First-principles data

In the lab, VO(OH) (Pnma) shows a density of 4 g/cm³ (montroseite).
Q: What does r2SCAN+rVV10 give for VO(OH) (Pnma)?
A: The density is 4.05 g/cm³, the energy above competing phases is 8 meV/atom, the cohesive energy is 5.35 eV/atom and the states at Fermi level is 0.09 per eV per atom.

Q: What does r2SCAN+U give for the cobalt platinum oxide CoPtO₃ (#148)?
A: The volume is 10.8 Å³ per atom.

Task: estimate the r2SCAN result for the barium thorium iodide BaThI₆ (#146).
Answer: density 4.38 g/cm³, energy above competing phases 34 meV/atom and cohesive energy 3.58 eV/atom

Task: estimate the HSE06 result for the rubidium lead bromide Rb₂PbBr₆ (#225).
Answer: calculated band gap 0.99 eV

Task: estimate the r2SCAN result for As1 P1 Pd1 (#198).
Answer: net magnetic moment 0.00 μB per atom

Q: What does r2SCAN+U+rVV10 give for H1 O2 Ra1 V1 (#12)?
A: The largest atomic moment is 1.32 μB, the magnetisation is 0.00 T and the lead of parallel spins over the best other order is -94 meV per magnetic atom.

Task: estimate the r2SCAN+rVV10 result for Lu2Te3 (R-3c).
Answer: formation energy -1.51 eV per atom

Task: estimate the r2SCAN+D4 result for Cl1 H2 P1 (#4).
Answer: net magnetic moment 0.00 μB per atom

Q: What does r2SCAN+rVV10 give for the rubidium scandium chloride RbScCl₃ (#194)?
A: The density is 3.00 g/cm³, the energy above competing phases is 15 meV/atom, the cohesive energy is 4.11 eV/atom and the states at Fermi level is 0.34 per eV per atom.

Q: What does r2SCAN give for intermetallic PtAu₇In₂ (#65) (no spin)?
A: The shear modulus is 13 GPa and the Young's modulus is 38 GPa.

Q: What does r2SCAN+rVV10 give for the gallium iridium selenide GaIrSe (#14) (no spin)?
A: The volume is 17.4 Å³ per atom.

Q: What does PBE give for intermetallic Mn₂IrPt (#139)?
A: The formation energy is -0.34 eV per atom.